With DFT-PBEsol, we obtain for a substitutional As impurity at the Te site (site 2 of 2) in ordered Ba0.5Sr0.5Te (R3m, rhombohedral) (1 in 14) an energy of substitution of 2.46 eV.
With DFT (r2SCAN), we obtain for a substitutional Sn impurity at the Sb site (site 3 of 3) in Ga6AlAsSb6 (Imm2, orthorhombic) (1 in 12) an energy of substitution of 0.95 eV.
With DFT (r2SCAN), we obtain for a substitutional P impurity at the Ge site in Zr3GeO8 (I-42m, tetragonal) (1 in 4) an energy of substitution of 0.64 eV.
With DFT-PBEsol, we obtain for Zr substituting for Sc (next to 2 As and 3 S) in Sc8As4S3 (C2/m) (1 in 16) an energy of substitution of 0.62 eV.
With DFT (LDA), we obtain for a substitutional P impurity at the Si site (next to 2 Ge and 2 Si) in ordered Si0.5Ge0.25Sn0.25 (I2_12_12_1, orthorhombic) (1 in 16) (remark: doubtful: it includes the strain energy of another functional's geometry) an energy of substitution of 0.30 eV.
Calculations on a substitutional Pd impurity at the Ir site in Y4IrIn (F-43m, cubic) (1 in 4) with MS-B86bl (remark: doubtful: it includes the strain energy of another functional's geometry) yield an energy of substitution of 0.02 eV.
With hybrid DFT (HSE06), we obtain for Pb substituting for Sn (site 2 of 3) in La2Pd3TiSn4 (C222) (1 in 12) (remark: doubtful: it includes the strain energy of another functional's geometry) an energy of substitution of 0.65 eV.
With DFT-PBEsol, we obtain for a substitutional Au impurity at the Mg site in MgCN2 (P6_3/mmc, hexagonal) (1 in 18) an energy of substitution of 5.94 eV.